Calculated properties

PBEsol run on LaYP2 (R-3m) finished: near-Fermi-level density of states (DOS, window half-width ≈ 0.4 eV) = 0.168 states/eV per atom
r2SCAN run on Pt3AuSb8 (#148), (0001) facet, thickness t = 3.8 Å finished: work function φ = 4.36 eV
SG4 run on Nb5Se4 (#87), Ag_Nb defect (7-fold site), sublattice concentration 1/15 finished: near-Fermi-level density of states (DOS, window half-width ≈ 0.4 eV) = 0.474 states/eV per atom
r²SCAN+D3(BJ) run on LiH3NI (#4), neutral Ar_i defect, 48-atom cell, chemical potentials of the pure elements finished: formation energy = 0.84 eV
HSE06 run on Mg6ZnIn2 (#189), neutral Va_Mg defect (12-fold site), 27-atom cell, chemical potentials of the pure elements (remark: doubtful: it includes the strain energy of another functional's geometry) finished: formation energy = 0.89 eV
r2SCAN run on Zr3Pd3GeSi2 (#44) finished: mean atomic volume = 18.9 Å^3/atom
PBEsol run on Hf3Si3N8 (#5), In_Si defect (site 2 of 2), sublattice concentration 1/6 finished: net spin magnetization integrated over the cell = 0.999 μB, maximum atom-resolved spin moment = 0.146 μB
PBEsol+DMFT run on Ta4Mo3Ir (Pmmm), Hf substituting for Ta (next to 4 Ir and 4 Mo), 25% Hf finished: largest long-lived d-shell local moment in the paramagnetic state = 0.088 μB, largest instantaneous d-shell magnetic moment = 1.717 μB
r2SCAN run on Cs4Fe2O5 (C2/c), Ge substituting for Fe, 1 in 8 (remark: not the ground state) finished: net spin magnetization integrated over the cell = 34 μB, maximum atom-resolved spin moment = 3.729 μB
PBEsol+D3 run on In2GaBAs4 (#25) (remark: doubtful: the k-points may have missed a band edge, or a crossing of bands) finished: calculated ε(lowest unoccupied) − ε(highest occupied) = 0.038 eV
PBEsol run on La6Sn3N2 (I4/mmm) finished: formation enthalpy = -1.03 eV per atom
vdW-DF-cx run on AlAsO4 (#65), (100) facet, thickness t = 6.0 Å (remark: doubtful: it includes the strain energy of another functional's geometry) finished: surface formation energy = 2.17 J/m2
r²SCAN+SOC run on HfZrBi (#107), neutral Zr_Bi defect, 27 atoms/cell finished: near-Fermi-level density of states (DOS, window half-width ≈ 0.4 eV) = 0.779 states/eV per atom
HSE06 run on Pd2Ge (#157), Mn_Ge defect (site 1 of 2), sublattice concentration 1/9 finished: near-Fermi-level density of states (DOS, window half-width ≈ 0.4 eV) = 0.224 states/eV per atom, spin polarization ratio near the Fermi energy = 3.90 %, net spin magnetization integrated over the cell = 5.02 μB, maximum atom-resolved spin moment = 4.435 μB
r2SCAN run on Zr4Se3S (#5) finished: reflectance R at λ = 589 nm = 47.41 %, 589 nm refractive index = 3.313, Im(ñ) at 589 nm = 2.568, 193 nm refractive index = 2.533, Im(ñ) at 193 nm = 2.108
SOGGA run on CdHg2Se2Te (#36), (110) facet, thickness t = 13.2 Å finished: electron affinity (EA) = 4.60 eV
rev-vdW-DF2 run on cubic perovskite BaNbO3 (Pm-3m), Ta substituting for Nb, 1 in 8 (remark: doubtful: it includes the strain energy of another functional's geometry) finished: substitution energy = -0.15 eV
HSE06 run on ZnAl3 (#123), (110) facet, thickness t = 8.0 Å finished: near-Fermi-level density of states (DOS, window half-width ≈ 0.2 eV) = 0.358 states/eV per atom
HSE06 run on Ca2AgIn (#225), (110) facet, thickness t = 10.5 Å finished: calculated VBM–CBM gap = 0.00 eV
LDA run on Ti2GaC (R-3m), (11-20) surface, 6.1 Å film (remark: doubtful: it includes the strain energy of another functional's geometry) finished: surface formation energy = 2.75 J/m2
HSE06 run on YAgS2 (#10) finished: calculated lowest direct bandgap = 2.983 eV
HSE06 run on WCoGe (P-62m) finished: magnetic moment = 0.51 μB per atom
HSE06 run on SnGeSi7C3 (#8) (remark: doubtful: it includes the strain energy of another functional's geometry) finished: mixing enthalpy with respect to Cm Ge2Si7C3 and Cm Sn2Si7C3 = 46.17 meV atom⁻¹
HSE06 run on orthorhombic MnNiGe (Pnma), (010) surface, 5.4 Å film (remark: doubtful: it includes the strain energy of another functional's geometry) finished: surface formation energy = 1.40 J/m2